According to r2SCAN+rVV10, Mg_5/m-HfO2(-111) with 2.3 terminal OH/nm² and 2.3 bridging OH/nm² (lowest heaped or upright form) has a minimum Mg–Mg distance within the cluster of 2.87 Å, a distance to the nearest surface O atom of 1.97 Å, a total Hirshfeld spin moment of the cluster of 0.9 Bohr magnetons and a metal–support adhesion energy of the whole cluster, with the free cluster held in its adsorbed shape (positive if bound) of 4.72 eV.
According to DFT-PBEsol, 5-atom Mg cluster on clean W2N(001) in the tetragonal β-Mo2N structure type (lowest heaped or upright form) (remark: the surface is metastable, as it has a lower form) has a minimum Mg–Mg distance within the cluster of 3.08 Å, a distance to the nearest surface N atom of 2.16 Å, a sum of the Bader charges of the cluster atoms of 4.05 e, a total Hirshfeld spin moment of the cluster of 0.0 Bohr magnetons and a metal–support adhesion energy of the whole cluster, with the free cluster held in its adsorbed shape (positive if bound) of 8.69 eV.